DFT results

Within LDA, the (001) surface of Tl2HgGeTe4 (I-42m) (10.5 Å film) is found to have a WF of 4.99 eV.
WMoS2Se2 (P2/m, No. 10) was studied in PET-MAD-S 1.6+D3(BJ) (machine-learned potential), where its formation energy from the elements equals -0.86 eV per atom.
a Ti3InN(100) slab (C2/m, No. 12) (film 17.7 angstroms in thickness) was studied in PET-OMAD-S (machine-learned potential), where its specific surface energy equals 1.60 J/m².
GeSiN2O (Cc) was studied in PBEsol, where its atomic volume equals 13.0 Å3/atom.
Within PET-MAD-S 1.6 (machine-learned potential), Mg3La3Cu3As5P (P31m, No. 157) is found to have a modulus of rigidity (Hill average) of 40.88 GPa, a Hill Young's modulus EH of 102.0 GPa, a highest Gamma-point phonon wavenumber of the calculated cell of 315.2 cm-1, an alloy formation enthalpy from the P3m1 parent compounds MgLaCuP2 and MgLaCuAs2 of 4.331 meV/atom, a polycrystalline Poisson's ratio ν (Hill average) of 0.247 and a polycrystalline longitudinal sound velocity of 4.723 km/s.
Within r2SCAN, Sr3Ga4 (Immm, No. 71) is found to have a cell length a of 4.328 Å, a length of lattice vector b of 4.786 Å, a unit-cell parameter c of 19.48 Å, a density ρ of 4.459 g cm⁻³, an average nearest-neighbor distance of 2.886 Å and a shortest interatomic distance of 2.491 Å.
The W_Ti defect in TiTa2Nb5C4 (P3m1, No. 156) (1 out of 4) was studied in PET-OMat-S (machine-learned potential), where its energy of substitution equals 0.37 eV.
MgWRh2 (P4/mmm, No. 123) was studied in HSE06 (remark: doubtful: it includes the strain energy of another functional's geometry), where its formation energy from the elements equals -0.41 eV per atom.